Calculations on PdAl2O4H (P63/mmc) (face: (0 0 1)) with DFT (r2SCAN) yield a Wulff-shape surface energy Σγ_hkl A_hkl/ΣA_hkl of 1.01 J m⁻², a fractional area of the dominant set of symmetry-equivalent faces on the Wulff polyhedron of 51 %, an equilibrium morphology flatness of 1.88, an elongation of the equilibrium morphology of 1, a sphericity of the equilibrium crystal shape of 0.79 and an E_f of a 5 nm nanoparticle of -2.256 eV/atom.
Calculations on Rb3CaIO6 (R-3c) with DFT (r2SCAN) yield a Wulff-shape surface energy Σγ_hkl A_hkl/ΣA_hkl of 0.46 J m⁻², a fractional area of the dominant set of symmetry-equivalent faces on the Wulff polyhedron of 77 %, an equilibrium morphology flatness of 1, an elongation of the equilibrium morphology of 3.03, a sphericity of the equilibrium crystal shape of 0.80 and an E_f of a 5 nm nanoparticle of -1.552 eV/atom.
With DFT (r2SCAN), we obtain for Ni5Cu10BN (P3m1) a Wulff-shape surface energy Σγ_hkl A_hkl/ΣA_hkl of 0.56 J m⁻², a fractional area of the dominant set of symmetry-equivalent faces on the Wulff polyhedron of 80 %, an equilibrium morphology flatness of 7.6, an elongation of the equilibrium morphology of 1, a sphericity of the equilibrium crystal shape of 0.50 and an E_f of a 5 nm nanoparticle of 0.014 eV/atom.
Calculations on the cesium cerium oxide CsCe12O24 (P2/m) with DFT (r2SCAN) yield a Wulff-shape surface energy Σγ_hkl A_hkl/ΣA_hkl of 0.37 J m⁻², a fractional area of the dominant set of symmetry-equivalent faces on the Wulff polyhedron of 67 %, an equilibrium morphology flatness of 3.88, an elongation of the equilibrium morphology of 1.04, a sphericity of the equilibrium crystal shape of 0.65 and an E_f of a 5 nm nanoparticle of -3.539 eV/atom.
With DFT (r2SCAN), we obtain for MoB2O6 (P-1) a Wulff-shape surface energy Σγ_hkl A_hkl/ΣA_hkl of 0.19 J m⁻², a fractional area of the dominant set of symmetry-equivalent faces on the Wulff polyhedron of 42 %, an equilibrium morphology flatness of 1.02, an elongation of the equilibrium morphology of 2.56, a sphericity of the equilibrium crystal shape of 0.74 and an E_f of a 5 nm nanoparticle of -2.240 eV/atom.
With DFT (r2SCAN), we obtain for Zr5Sn4 (P63/mcm) a Wulff-shape surface energy Σγ_hkl A_hkl/ΣA_hkl of 1.42 J m⁻², a fractional area of the dominant set of symmetry-equivalent faces on the Wulff polyhedron of 51 %, an equilibrium morphology flatness of 1.09, an elongation of the equilibrium morphology of 1, a sphericity of the equilibrium crystal shape of 0.95 and an E_f of a 5 nm nanoparticle of -0.400 eV/atom.
With DFT (r2SCAN), we obtain for the hafnium tin nitride Hf7Sn2N6 (P-6m2) a Wulff-shape surface energy Σγ_hkl A_hkl/ΣA_hkl of 0.77 J m⁻², a fractional area of the dominant set of symmetry-equivalent faces on the Wulff polyhedron of 69 %, an equilibrium morphology flatness of 4, an elongation of the equilibrium morphology of 1, a sphericity of the equilibrium crystal shape of 0.65 and an E_f of a 5 nm nanoparticle of -1.398 eV/atom.
Calculations on Sc7Hg2B12 (P-3m1) with DFT (r2SCAN) yield a Wulff-shape surface energy Σγ_hkl A_hkl/ΣA_hkl of 1.37 J m⁻², a fractional area of the dominant set of symmetry-equivalent faces on the Wulff polyhedron of 56 %, an equilibrium morphology flatness of 3, an elongation of the equilibrium morphology of 1 and an E_f of a 5 nm nanoparticle of -0.644 eV/atom.